Simulation summary

DFT-PBEsol gives NbAlC2 [No. 123] (at the lattice parameters of HfAlC2) a density of states within about 0.2 eV of the Fermi level of 0.273 states/eV per atom and a mean Fermi velocity of 4.519 10⁵ m/s.
DFT-PBEsol predicts that NiPdAs [No. 189] has a density of states within about 0.2 eV of the Fermi level of 0.690 states/eV per atom.
DFT-PBE predicts that L12 LaPd3 has a density of states within about 0.2 eV of the Fermi level of 0.247 states/eV per atom, a mean Fermi velocity of 7.408 10⁵ m/s, a Drude plasma energy (mean over directions) of 4.458 eV and a resistivity times mean free path, ρλ (mean over directions) of 19.10 10⁻¹⁶ Ω m².
WC predicts that ordered Hf0.5Zr0.5Mo2 [No. 216] has a density of states within about 0.2 eV of the Fermi level of 0.541 states/eV per atom.
DFT-PBE gives PtNiSi2 [Pmn21] (-3.6% biaxial strain in the (010) plane) a density of states within about 0.2 eV of the Fermi level of 0.285 states/eV per atom, an energy relative to the unstrained cell of 29.32 meV/atom and a mean in-plane stress, positive in tension of -9.584 GPa.
DFT-PBEsol gives a nanosheet of germanium diselenide (GeSe2) a density of states within about 0.2 eV of the Fermi level of 0.316 states/eV per atom.
r2SCAN+rVV10 predicts that copper(II) selenide (CuSe) [No. 129] has a density of states within about 0.2 eV of the Fermi level of 0.668 states/eV per atom and a mean Fermi velocity of 4.538 10⁵ m/s.
vdW-DF2 gives Cr2Se2Te [R3m] (on the lattice of V2Se2Te) a density of states within about 0.2 eV of the Fermi level of 0.210 states/eV per atom, a spin polarisation near the Fermi level of 81.74 % and a largest spin moment on one atom of 3.223 μB.